First-principles data

compound; method; remark; segregation energy, E_seg, with respect to the most stable bulk site in Ru (negative for attraction) [eV]
grain-boundary diffusion of Zn along the (20-21)[1-210] symmetric tilt boundary of hcp Ru; RPBE; the same calculation in r2SCAN missed its lab check; -0.72